Computed values

| compound | system | theory | remark | excess energy per surface area (mean of both faces, relative to the crystal) [J/m²] | energy relative to the bulk monoclinic (P21/c) phase [meV per cation] | magnitude of the difference between its faces' vacuum levels [eV] |
|---|---|---|---|---|---|---|
| a free-standing (110) film of 2 cation layers cut from tetragonal (P42/nmc) HfO2 | indexed on a 3.6 × 3.6 × 5.2 Å cell, in-plane lattice relaxed, with areas as cut, bare | PBEsol on r²SCAN+rVV10 geometries | not checked against measurements; the film left that phase as it relaxed, and what it became depends on the search | 0.695 | 699.1 | 0.00 |